Computed values

Na6Mn3Br14 [P3] | hybrid DFT (HSE06) | calculated Eg 1.3 eV
LaHfF7 [P21, #4] | hybrid DFT (HSE06) | calculated Eg 9.3 eV
TlNdMgCl6 [P-31c, #163] | hybrid DFT (HSE06) (remark: 4f levels left out) | calculated Eg 5.0 eV
ZrIr2Zn [Fm-3m] | DFT (r2SCAN) | calculated Eg 0.0 eV
CaMgP2Se6 [R3] | r2SCAN+rVV10 | calculated Eg 2.5 eV
FeMoF5 [C2/c, #15] | hybrid DFT (HSE06) | calculated Eg 3.7 eV
Fe2PdPt [P4/mmm] | DFT (r2SCAN) | calculated Eg 0.0 eV
MgZr2Pd2Zn2 [C2/m] | DFT (r2SCAN) | calculated Eg 0.0 eV
antiperovskite Er3AlC | DFT (r2SCAN) (remark: 4f levels left out) | calculated Eg 0.0 eV
ScZr12In3 [P4/mmm, #123] | DFT (r2SCAN) | calculated Eg 0.0 eV
KLi2AsBr6 [R-3, #148] | hybrid DFT (HSE06) | calculated Eg 4.0 eV
Tl2Mn2SnSe6 [C2/m, #12] | r2SCAN+rVV10 | calculated Eg 0.0 eV
Nb3C2P [P63/mmc, #194] | DFT (r2SCAN) | calculated Eg 0.0 eV
SrBi2O4 [C2/m, #12] | hybrid DFT (HSE06) | calculated Eg 3.7 eV
Zn2Ni3O8 [C2/m, #12] | hybrid DFT (HSE06) | calculated Eg 2.3 eV
MgZnSe2 [Pmn21] | hybrid DFT (HSE06) | calculated Eg 3.0 eV
K3Sm2ErS6 [C2/m, #12] | hybrid DFT (HSE06) (remark: 4f levels left out) | calculated Eg 3.2 eV
Ca3Fe2Re2O12 [P1, #1] | hybrid DFT (HSE06) | calculated Eg 1.0 eV
C8H12Br4 [P21/c] | hybrid DFT (HSE06) | calculated Eg 5.9 eV
BaV4F12 [I4/mmm, #139] | hybrid DFT (HSE06) | calculated Eg 0.0 eV
W3Te2Se2S2 [P3m1, #156] | hybrid DFT (HSE06) | calculated Eg 0.2 eV
SmDy3S6 [P21/m, #11] | hybrid DFT (HSE06) (remark: 4f levels left out) | calculated Eg 1.8 eV
SrCo6O11 [P63/mmc] | hybrid DFT (HSE06) | calculated Eg 1.2 eV
C7H7Br [P21, #4] | hybrid DFT (HSE06) | calculated Eg 4.3 eV
ZnCrP2O7 [P-1, #2] | hybrid DFT (HSE06) | calculated Eg 3.6 eV
Ca2MnF6 [P42/mnm, #136] | r2SCAN+U | calculated Eg 4.3 eV
BaSr2Al4 [Immm, #71] | DFT (r2SCAN) | calculated Eg 0.0 eV
C3H10N10O2 [P-1, #2] | hybrid DFT (HSE06) | calculated Eg 4.4 eV
La3AgGeSe7 [P63, #173] | r2SCAN+rVV10 | calculated Eg 1.7 eV
BiCu7O12 [Im-3, #204] | hybrid DFT (HSE06) | calculated Eg 1.8 eV
MgFeTiO4 [P41, #76] | hybrid DFT (HSE06) | calculated Eg 2.6 eV
CsCu2SnCl8 [P-1] | hybrid DFT (HSE06) | calculated Eg 0.9 eV